Calculated properties

Crystal & Space group & Method & Theoretical E_gap [eV] \\
\hline
tetragonal WFe₃Si₂ & P4/mmm & HSE06 & 0.00 \\